First-principles data

[ωB97X-D3(BJ)] gaseous GeF(hmds)⁻, doublet, anion of: (bis(trimethylsilyl)amido)fluorogermanium: Ge-F distance = 1.863 Å, Ge-N distance = 1.983 Å, F-Ge-N angle = 94 degrees